Compound  Symmetry  System  Method  Remark  Result
Ca3Zn2Si4  C2/m  (001) surface, 16.2 Å film  r2SCAN meta-GGA  -  electronic density of states near the Fermi level (within about 0.2 eV) 0.406 states/eV per atom
Pt3Te8  R-3  (0001) surface, 3.6 Å film  r2SCAN meta-GGA  -  average nearest-neighbor distance ⟨dNN⟩ 2.554 angstrom; height difference between the highest and lowest nuclei in the film 1.640 angstrom; min. internuclear distance 2.513 angstrom
V₃Ba₂O₉  P2₁  -  M08-SO  doubtful  calculated largest gap near EF 6.940 eV
CuSrBaO₃  C2/c  -  DFT (PBEsol)  doubtful: it relaxed to a cell whose proportions differ from the given one's by over 8%  electronic density of states near the Fermi level (within about 0.4 eV) 0.134 states/eV per atom; ΔE_mix vs. Immm Ba₂CuO₃ and Immm Sr₂CuO₃ 21.92 meV per atom
InAuSb2  P3m1  (11-20) surface, 4.3 Å film  PBEsol+D3(BJ)  -  work function Φ 4.67 eV
TiMnO4  P2/c  (001) surface, 9.7 Å film  HISS  not the ground state  ionisation energy 8.75 eV
ordered Ga₀.₅Al₀.₅As₀.₅Sb₀.₅  P1  neutral antimony-on-arsenic antisite defect (site 2 of 3), 36-atom cell, from the pure elements  vdW-DF2  doubtful: it includes the strain energy of another functional's geometry  formation energy E_f 0.89 eV
Al₃Zr₂ (110) surface  P4/m  9.4 Å film  DFT (PBEsol)  -  E_surf 2.27 J m-2